At the DFT-HSE06 level, a defect pair of C incorporated on the O sublattice and F incorporated on the O sublattice in polar orthorhombic HfO2 (Pca21, no. 29) (charge 0, spin 1/2, on the O site with 3 Hf at a mean 2.10 Å and the O site with 4 Hf at a mean 2.18 Å, about C1 symmetry, nucleus: O with 4 Hf at 2.12 to 2.25 Å, 2.56 Å from the atom with the most spin) (remark: this charge is never the stable one; the electron may be partly the host's own) shows a ¹⁷O principal hyperfine coupling constant (smallest in magnitude) of -20.1 MHz, a principal component of A(¹⁷O) with the second-largest magnitude of -20.4 MHz, a ¹⁷O principal hyperfine coupling constant (largest in magnitude) of -47.7 MHz and a core correction A_1c to the ¹⁷O Fermi-contact hyperfine coupling of 7.13 MHz.
According to DFT-HSE06, Cl on O's site next to Nb on Zr's site in monoclinic ZrO2 (P21/c) (charge -1, spin 1/2, on the O site with 3 Zr at a mean 2.09 Å, about C1 symmetry, nucleus: O with 3 Zr at 2.05 to 2.16 Å, 3.42 Å from the atom with the most spin) has a ¹⁷O principal hyperfine coupling constant (smallest in magnitude) of -2.48 MHz, a principal component of A(¹⁷O) with the second-largest magnitude of -2.65 MHz, a ¹⁷O principal hyperfine coupling constant (largest in magnitude) of -7.85 MHz and a core correction A_1c to the ¹⁷O Fermi-contact hyperfine coupling of 1.29 MHz.
At the DFT-HSE06 level, a defect pair of F incorporated on the O sublattice and a Ge vacancy defect in α-quartz GeO2 (charge 0, spin 1/2, about C1 symmetry, nucleus: O with 1 Ge at 1.77 Å, with the most spin) shows a ¹⁷O principal hyperfine coupling constant (smallest in magnitude) of 99.7 MHz, a principal component of A(¹⁷O) with the second-largest magnitude of 103 MHz, a ¹⁷O principal hyperfine coupling constant (largest in magnitude) of -313 MHz and a core correction A_1c to the ¹⁷O Fermi-contact hyperfine coupling of 118 MHz.
According to DFT-HSE06, Ge on Al's site next to Mg on Al's site in α-Al2O3 (R-3c) (charge +1, spin 1/2, about C1 symmetry, nucleus: O with 4 Al at 1.86 to 1.97 Å, 2.45 Å from the atom with the most spin) (remark: HSE06, which gave the structure, may spread the hole too far) has a ¹⁷O principal hyperfine coupling constant (smallest in magnitude) of 4.52 MHz, a principal component of A(¹⁷O) with the second-largest magnitude of 4.63 MHz, a ¹⁷O principal hyperfine coupling constant (largest in magnitude) of -36.5 MHz and a core correction A_1c to the ¹⁷O Fermi-contact hyperfine coupling of 11.2 MHz.
At the DFT-HSE06 level, a defect pair of C incorporated on the O sublattice and F incorporated on the O sublattice in ordered Hf0.5Zr0.5O2 (Pc, no. 7) (polar orthorhombic phase, Hf and Zr in alternate (001) planes, charge 0, spin 1/2, on the O site with 1 Hf and 2 Zr at a mean 2.11 Å and the O site with 2 Hf and 2 Zr at a mean 2.19 Å, about C1 symmetry, nucleus: O with 2 Zr at 2.00 to 2.19 Å and 1 Hf at 2.16 Å, 2.81 Å from the atom with the most spin) (remark: this charge is never the stable one) shows a ¹⁷O principal hyperfine coupling constant (smallest in magnitude) of -5.06 MHz, a principal component of A(¹⁷O) with the second-largest magnitude of -5.19 MHz, a ¹⁷O principal hyperfine coupling constant (largest in magnitude) of -14.2 MHz and a core correction A_1c to the ¹⁷O Fermi-contact hyperfine coupling of 2.27 MHz.
At the DFT-HSE06 level, Co on Hf's site in HfSiO4 (I41/amd) (charge -1, spin 2, about C2v symmetry, nucleus: O with 1 Si at 1.59 Å and 1 Hf at 2.01 Å, 2.64 Å from the atom with the most spin, mean of 2 alike) shows a ¹⁷O principal hyperfine coupling constant (smallest in magnitude) of 0.20 MHz, a principal component of A(¹⁷O) with the second-largest magnitude of 0.22 MHz, a ¹⁷O principal hyperfine coupling constant (largest in magnitude) of -3.45 MHz and a core correction A_1c to the ¹⁷O Fermi-contact hyperfine coupling of 0.60 MHz.
According to DFT-HSE06, a defect pair of Hf incorporated on the Ga sublattice and an O interstitial in monoclinic Ga2O3 (charge 0, spin 1/2, on the Ga site with 6 O at a mean 2.00 Å, about C1 symmetry, nucleus: O with 1 Ga at 2.00 Å, 2 O at 2.05 to 2.20 Å and 1 Hf at 2.08 Å, part of the defect and with the most spin) (remark: this charge is never the stable one) has a ¹⁷O principal hyperfine coupling constant (smallest in magnitude) of 69.8 MHz, a principal component of A(¹⁷O) with the second-largest magnitude of 70.9 MHz, a ¹⁷O principal hyperfine coupling constant (largest in magnitude) of -252 MHz and a core correction A_1c to the ¹⁷O Fermi-contact hyperfine coupling of 94.1 MHz.
At the DFT-HSE06 level, a defect pair of C incorporated on the Si sublattice and S incorporated on the O sublattice in low quartz (SiO2) (charge +1, spin 1/2, about C1 symmetry, nucleus: O with 2 Si at 1.61 Å, 3.15 Å from the atom with the most spin) shows a ¹⁷O principal hyperfine coupling constant (smallest in magnitude) of -1.94 MHz, a principal component of A(¹⁷O) with the second-largest magnitude of -1.95 MHz, a ¹⁷O principal hyperfine coupling constant (largest in magnitude) of -5.83 MHz and a core correction A_1c to the ¹⁷O Fermi-contact hyperfine coupling of 0.80 MHz.
At the DFT-HSE06 level, Co incorporated on the Ti sublattice in rutile TiO2 (charge 0, spin 1/2, about C1 symmetry, nucleus: O with 1 Co at 1.91 Å and 2 Ti at 1.93 to 2.00 Å, 1.91 Å from the atom with the most spin) (remark: a lower, rearranged state exists) shows a ¹⁷O principal hyperfine coupling constant (smallest in magnitude) of 3.78 MHz, a principal component of A(¹⁷O) with the second-largest magnitude of 14.7 MHz, a ¹⁷O principal hyperfine coupling constant (largest in magnitude) of -15.4 MHz and a core correction A_1c to the ¹⁷O Fermi-contact hyperfine coupling of 1.01 MHz.